Computed values

Q: What does BEEF-vdW give for In₂Ir₂Sr (No. 139)?
A: The V/N is 23.4 Å^3/atom.